Calculated properties

crystal, symmetry, case, measured, functional, remark, result
YRh2(10-13) surface, P6_3/mmc, -, -, DFT-r2SCAN, -, surface energy 1.83 J/m2
Ca3Mo2Si3O12, Ia-3d, -, -, r²SCAN+U, -, rigidity modulus 70 GPa; Young's modulus E 181 GPa
Tl2Ge2O7(001) surface, C2/m, -, -, DFT-r2SCAN, -, ionisation energy 7.16 eV
C54 titanium digermanide(311) surface, -, -, -, r²SCAN+rVV10, -, surface energy 1.57 J/m2
zinc-blende cadmium telluride, -, -, "band gap = 1.5 eV (zinc blende), density = 5.849 g/cm³", r²SCANh, -, calculated min. direct gap 1.65 eV; ρ_calc 5.66 g/cm^3; formation energy ΔE_cp relative to the most competing phases -357 meV per atom
Lu20Pa3HfZrAl15C32, Cm, -, -, DFT-r2SCAN, -, enthalpy of formation -0.56 eV/atom
Cu2VO3, Pccm, -, -, r²SCAN+U, the magnetic order is undecided, net spin moment 0.17 μB/atom
Zr15WN16, P-3m1, (10-10) surface, -, the study of adsorption in HSE06+D4 (starting from r²SCAN's structures), -, ΔE_ads of N (HSE06-D4) -1.49 eV
KRh4In5, P4/nmm, -, -, r²SCAN+rVV10, -, enthalpy of formation -0.40 eV/atom
Cu4Al3Te7, Imm2, -, -, DFT-r2SCAN, -, net spin moment 0.00 μB/atom
Cu2NiAl(112) surface, I4/mmm, spin-paired calculation, -, DFT-PBEsol, -, work function 4.91 eV
CaHgSe2, Pnnm, -, -, DFT-r2SCAN, -, average volume per atom 28.0 Å³/atom
NiPt2B(102) surface, Pnma, slab: large, -, DFT-r2SCAN, -, r2SCAN-calculated adsorption energy E_ads for H2O -1.03 eV; r2SCAN-calculated adsorption energy E_ads for NH3 -1.44 eV; ΔE_ad(H2O) − ΔE_ad(NH3) from DFT with r²SCAN 0.41 eV
Ni19FeO20, C2/c, "gap: HSE06, wavelength: 589, thickness: 500", -, "an independent-particle absorption spectrum (r²SCAN+U, shifted to HSE06's gap)", -, calculated absorption onset relative to the band gap 1.46 eV; refractive index at a wavelength of 589 nm 2.33; optical anisotropy Δn (589 nm) 0.003
Rh3Sn, Pm-3m, -, -, DFT-r2SCAN, -, incompressibility 223 GPa
Ni4Mn4Ti7TaO24, R3, neutral oxygen-site vacancy, -, DFT-r2SCAN, -, vacancy-induced Δμ_tot 0.00 μ_B
CuRh2Se2S2, F-43m, -, -, DFT-r2SCAN, -, net spin moment 0.00 μB/atom
magnesium tin nitride (MgSnN2), Fd-3m, -, -, r²SCAN+rVV10, -, incompressibility 182 GPa
HfTaO3N, P2_1, -, -, DFT-r2SCAN, -, incompressibility 241 GPa
LaIr2Si2(103) surface, I4/mmm, -, -, r²SCAN+rVV10, -, surface energy 1.84 J/m2
Cd3Sn2TeI4Br4, P3m1, -, -, r²SCAN+rVV10, -, average volume per atom 34.0 Å³/atom
Sr2GaMoO5N, Cc, -, -, DFT-r2SCAN, -, ρ_calc 4.32 g/cm^3; formation energy ΔE_cp relative to the most competing phases 154 meV per atom; energy of cohesion 5.33 eV/atom
Ba2U2O7, Fd-3m, -, -, DFT-r2SCAN, -, rigidity modulus 58 GPa; Young's modulus E 149 GPa
Ca3RuO, Pm-3m, -, -, DFT-r2SCAN, -, incompressibility 60 GPa
BaCu6CdIn6O14, R-3, -, -, DFT-HSE06, -, calculated E_g 1.73 eV
Zn5Ga16Ge3As24, P2, -, -, DFT-r2SCAN, -, net spin moment 0.00 μB/atom
Ag7Hg4AlSn3TcTe8Se8, P1, -, -, r²SCAN+rVV10, -, ρ_calc 6.69 g/cm^3; energy of cohesion 2.91 eV/atom
cubic indium(III) oxide, -, -, "In2O3 (phase not stated): Young's modulus = 160.03 GPa (film, 298 K, crystallised by plasma bombardment at -800 V bias, on glass, 30 nm indentation depth, nanoindentation)", r²SCAN+rVV10, -, rigidity modulus 64 GPa; Young's modulus E 172 GPa
LiScSe2, R-3m, -, -, DFT-HSE06, -, calculated min. direct gap 3.01 eV; calculated fundamental gap including spin–orbit effects 1.85 eV
Cu2MgAl3PS5, P-4, -, -, DFT-r2SCAN, -, enthalpy of formation -1.04 eV/atom
Sn2BiTe, R-3m, -, -, DFT-PBEsol, -, rigidity modulus 15 GPa; Young's modulus E 41 GPa
Tl2Sr2TiNb2O10, Ccc2, -, -, DFT-r2SCAN, -, net spin moment 0.00 μB/atom